Computed values

## Nb8Fe13Si3 (P-3m1)
r²SCAN results
formation energy: -0.27 eV/atom

## Ca5Si2O8(O2) (P21/c)
HSE results
V/N: 13.8 Å³ per atom

## orthorhombic Ba2 F2 Hg1 Li1 P1 S1(121) slab (P222₁)
r²SCAN results
surface energy: 0.50 J m⁻²

## monoclinic Al1 Na1 S1 Te1 (C2/c)
r2SCAN+rVV10 results
bulk modulus: 19 GPa

## orthorhombic K2 O5 V2 (Pbam)
r²SCAN results
remark: the magnetic order is undecided
magnetization M: 0.22 Bohr magnetons per atom

## rhombohedral S3 Y2 (R3̄c)
r²SCAN results
magnetization M: 0.00 Bohr magnetons per atom

## MgVO2 (R-3m)
r²SCAN results
formation energy: -2.60 eV/atom

## orthorhombic C1 Ge1 Y3 (Pnma)
GGA-PBEsol results
magnetization M: 0.00 Bohr magnetons per atom

## trigonal As2 Cs1 P1 Th2 (P3̄m1)
r²SCAN results
density ρ: 6.65 g/cc
formation energy with respect to competing phases: 7 meV atom⁻¹
cohesive energy (E_coh): 4.94 eV/atom

## Cd2SiO4 (Fddd)
an optimally tuned hybrid (PBE-based) results
tuned short-range Hartree–Fock exchange fraction: 29.2 %
spread Ω of the Wannier function used in the optimal tuning: 0.91 Å²

## CaBe2Al2N4 (P-3m1)
r²SCAN results
calculated VBM–CBM gap: 0.91 eV

## LiIn2Al2As3Se2 (I-4m2)
r2SCAN+rVV10 results
density ρ: 4.49 g/cc
formation energy with respect to competing phases: 49 meV atom⁻¹
cohesive energy (E_coh): 3.61 eV/atom

## hexagonal O3 Ta1 Ti2 (P6̄2m)
r²SCAN results
calculated VBM–CBM gap: 0.00 eV

## rhombohedral Ca3 Ir2 (R3̄)
r²SCAN results
remark: the magnetic order is undecided
magnetization M: 0.10 Bohr magnetons per atom

## MgIr5PtZnGa4 (Imm2)
r²SCAN results
formation energy: -0.51 eV/atom

## monoclinic Ba1 Bi6 Sr1 (Cm)
r2SCAN+rVV10 results
V/N: 36.0 Å³ per atom